Simulation summary

r2SCAN gives Ag2BaGeS4 (I-42m) a density of 4.85 g cm⁻³ and a ΔE vs. competing phases of -33 meV/atom. In experiments on Ag2BaGeS4 (I-42m), the density is 4.898 g/cm³ (tetragonal, calculated from X-ray cell).
r2SCAN gives NaLaNb4O12 (I4/mmm) a calculated band gap of 1.9 eV.
r2SCAN+rVV10 predicts that Re3Te2Cl5 (I-4) has a density of 6.33 g cm⁻³, a ΔE vs. competing phases of 45 meV/atom and a cohesion energy of 4.19 eV atom⁻¹.
r2SCAN predicts that lautite (CuAsS) has a net magnetization of 0.0 μ_B/atom.
r2SCAN predicts that TiBeGe (P6_3/mmc) has a compression modulus of 133 GPa.
r2SCAN predicts that CaPt2B (P6_222) has an average volume per atom of 16 Å³ per atom.
r2SCAN gives CaLaSn (P63/mmc) (no spin) a density of 5.23 g cm⁻³, a cohesion energy of 3.78 eV atom⁻¹ and a D(E_F) of 0.77 per eV per atom.
PBEsol+DMFT at 600 K with a fixed double counting, paramagnetic gives HfCoGe (Pnma) a band gap of the paramagnetic state from DMFT of 0.0 eV, a mass renormalisation factor within DMFT of 1.4, a Sommerfeld coefficient γ per formula unit from DMFT of 9.3 mJ/(mol K²), a max. local √⟨m_z²⟩ (DMFT) of 1.43 μ_B and a maximum persistent local moment μ_loc (one Cartesian component, paramagnetic DMFT) of 0.3 μ_B.